Task: estimate the DFT-r2SCAN result for Sn_In (site 2 of 3) in Cu2GaIn3 (P-4m2, #115) (1/12 substitution).
Answer: average DOS within approximately ±0.4 eV of the Fermi level 0.299 states/eV per atom

Q: What does vdW-DF give for Ga_Ir^× (site 1 of 3) in CuGa3Ir4La2 (P-4m2, #115) (30 atoms per supercell)?
A: The average DOS within approximately ±0.4 eV of the Fermi level is 0.484 states/eV per atom.

Task: estimate the DFT-HSE06 result for Sn_Al (site 1 of 3) in Al5Co4Cu (P4/mmm, #123) (doped with 4% tin).
Answer: average DOS within approximately ±0.4 eV of the Fermi level 0.275 states/eV per atom

Q: What does TASK give for NiPSc (Pnma, #62)?
A: The average DOS within approximately ±0.4 eV of the Fermi level is 0.185 states/eV per atom.

Q: What does DFT-r2SCAN give for CCr3Ge (Cmcm, #63)?
A: The average DOS within approximately ±0.4 eV of the Fermi level is 0.585 states/eV per atom, the spin polarisation near the Fermi level is 12.70 % and the maximum site-projected spin moment is 1.645 Bohr magnetons.

Task: estimate the DFT-PBEsol result for V_Ru^× (site 2 of 3) in Al6CoRu5 (P4/mmm, #123) (24 atoms per supercell).
Answer: average DOS within approximately ±0.4 eV of the Fermi level 0.693 states/eV per atom

Task: estimate the WC result for Ru7Si8Zn (Fd-3m, #227) (two solute atoms far from each other).
Answer: average DOS within approximately ±0.4 eV of the Fermi level 0.252 states/eV per atom

Task: estimate the r2SCAN+SOC result for In_Zn (next to 12 Zn) in PdZn7 (Fm-3m, #225) (1/28 substitution).
Answer: average DOS within approximately ±0.4 eV of the Fermi level 0.268 states/eV per atom